DFT results

## bare 4H-SiC(11-20), C atom (in C2H5S; bonded to 2 H, C and S) of reacted EtSH (split into C2H5S (on Si) and H (on C)), coverage 0.93 per nm²
HSE06 ΔSCF on r²SCAN+rVV10 geometries results
remark: not checked against measurements; other products may be lower
core-level C 1s binding-energy shift relative to C bonded to 2 H, C and S in gaseous EtSH: -1.41 eV

## hydroxylated wurtzite ZnO(0001), with 5.6 bridging OH per nm², C atom (in C9H21O3Ti; bonded to H, O and 2 C; C-O 1.41 Å, C-C 1.52 Å; one of 2 alike) of the adsorbed product of the step O-H* + Ti(OiPr)4 → O-Ti(OiPr)3* + iPrOH, coverage 0.92 per nm²
HSE06 ΔSCF on r²SCAN+rVV10 geometries results
remark: not checked against measurements; the slab has an unscreened polarization field; the product may have lower forms
core-level C 1s binding-energy shift (relative to C bonded to H, O and 2 C in gaseous Ti(OiPr)4): -2.76 eV

## bare, unpassivated ($\bar{1}$11) surface of the monoclinic polymorph of HfO$_2$, C atom (in C11H10Co2O5; bonded to O and Co; one of 4 alike) of the adsorbed product of the step CCTBA → CO* + C11H10Co2O5* (CCTBA dissociates at its Co-C bond), at a coverage of 0.76/nm²
PBEsol ΔSCF on r²SCAN+rVV10 geometries results
remark: not checked against measurements; the product may have lower forms; less sure, as electrons probably drifted into a level that the hole pulls down
core-level C 1s binding-energy shift (relative to C bonded to O and Co in gaseous CCTBA, a mean over 6 such atoms): -0.64 eV

## (101) face of alpha-cristobalite SiO$_2$ carrying 4.9 hydroxyls per square nanometre as single silanols, C atom (in C12H14Hf; bonded to 3 C and Hf; one of 2 alike) of the adsorbed product of the step O-Hf(MeCp)2(OMe)* + H → O-Hf(MeCp)2* + MeOH (earlier: Hf(MeCp)2Me(OMe) binds at O-H and loses Me as CH4), at a coverage of 0.61/nm²
HSE06 ΔSCF on r²SCAN+rVV10 geometries results
remark: not checked against measurements; the product may have lower forms
core-level C 1s binding-energy shift (relative to C bonded to 3 C and Hf in gaseous Hf(MeCp)2Me(OMe)): 0.01 eV

## hydroxylated m-ZrO$_2$($\bar{1}$11) with 2.3 terminal OH, 2.3 bridging OH and 2.3 H$_2$O per nm², C atom (in C2H6In; bonded to 3 H and In; one of 2 alike) of the adsorbed product of the step O-H* + InMe3 → O-InMe2* + CH4, at a coverage of 0.75/nm²
PBEsol ΔSCF on r²SCAN+rVV10 geometries results
remark: not checked against measurements; the product may have lower forms
C 1s core-level shift relative to C bonded to 3 H and In in gas-phase InMe3: -0.66 eV